Task: estimate the r2SCAN result for the point defect Cd_Zn (6-fold site) in SrZn2 (#194) (sublattice concentration 1/24).
Answer: substitution energy -0.05 eV

Q: What does r2SCAN give for the point defect Sc_Pt (q = 0) in ScPt2Zn (#194) (32 atoms per supercell)?
A: The density of states within about 0.4 eV of the Fermi level is 0.431 states/eV per atom.

Q: What does HSE06 give for the point defect Ti_Te (q = 0) in Ti4BTe2 (#87) (28 atoms per supercell)?
A: The density of states within about 0.4 eV of the Fermi level is 0.593 states/eV per atom.

Q: What does HSE06+D3 give for an ultrathin sheet of bismuth telluride (#160) (thickness of 3 layers) (remark: doubtful)?
A: The electron affinity is 4.46 eV.
In experiments on Bi2Te3 (R-3m), the electron affinity is 5.2 eV.